Simulation summary

formula; space group; case; measured; method; remark; result
NiAs-type titanium(II) sulfide(10-10); -; 8.5 Å thick layer; -; DFT-PBE; -; density of electronic states g(E) within roughly 0.2 eV on either side of the Fermi level 1.213 states/eV per atom
WIrO4(010); Cmmm; 6.7 Å thick layer; -; DFT-PBE; -; theoretical bandgap energy 0.00 eV
indium(III) nitride (InN); -; (11-20) slab, 7.1 Å thick layer; -; DFT-PBEsol; -; VBM depth below vacuum 5.43 eV
Al3P2As; Imm2; -; -; DFT (r2SCAN); -; "unit cell dimension a 3.917 Å; b lattice parameter 11.75 Å; c-axis length 5.538 Å"
magnesium telluride (MgTe); Cmc2_1; ε_biaxial = +1.5%, strain plane (10-10); unstrained MgTe (phase not stated): band gap 3.6 eV; HSE06@PBE; -; "theoretical maximum gap around the Fermi energy 3.020 eV; theoretical energy gap between occupied and unoccupied states 3.020 eV"
Sr4Se3S; Pm-3m; -; -; DFT-PBE; -; formation energy per atom -2.08 eV atom⁻¹
LGSe (LiGaSe2); R3m; (11-20) slab, 10.1 Å thick layer; -; optB88-vdW; -; EA 4.65 eV
PdPtBr2Cl2; -; sheet; -; DFT (LDA); doubtful; VBM depth below vacuum 6.28 eV
Al5GaN6; P31m; -; -; MACE-MPA-0 (machine-learned potential); -; cell volume per atom 10.8 Å3/atom
Co2PtPdSi4; Pm; Au-on-Co substitution (next to 2 Co, 2 Pt and 6 Si), 1 out of 8; -; DFT-PBEsol; -; ΔE_sub 1.71 eV
NbSnPtSe2S4; -; sheet; -; SCAN; doubtful; work function Φ 4.77 eV
iron (Fe); I4/mmm; neutral O at an interstitial site, 32-atom supercell; -; DFT-PBE; -; "density of electronic states g(E) within roughly 0.4 eV on either side of the Fermi level 1.261 states/eV per atom; spin polarization near the Fermi level 3.94 %; cell spin magnetic moment 4.123 Bohr magnetons; maximum spin magnetic moment on a single atom 1.720 Bohr magnetons"